First-principles data

| Crystal | Symmetry | System | Theory | Remark | Result | experiment |
|---|---|---|---|---|---|---|
| InSbNi2O6 | #146 | neutral Sb on the In site (Sb_In), 40 atoms per supercell, pure elements as reference | GGA-PBE | not the ground state | energy of formation 1.4 eV | - |
| L10 CoNi | - | (110) slab, 6.9 Å slab | GGA-PBEsol | - | E_surf 2.8 J m-2 | - |
| ZrTi3Mo4Si8 | #5 | Fe atom occupying a Mo lattice site (Fe_Mo) (next to 6 Si and 6 Ti), 1-in-8 replacement | GGA-PBEsol | - | lattice constant a 5.923 Å; cell length b 10.27 Å; c-axis lattice parameter 8.297 Å; average of the 12 shortest interatomic distances from the doping site 2.700 Å; lattice volume change on a per-atom basis -1.304 % | - |
| α-V2O5 | Pmmn | - | r2SCAN+rVV10 | - | ΔHf -2.5 eV/atom | formation enthalpy -2.37 eV/atom (298 K) |